DFT (PBEsol) gives the (10-10) Zr$_2$AlN MAX phase surface (slab thickness = 14.0 Å) a density of states within about 0.2 eV of the Fermi level of 0.590 states/eV per atom.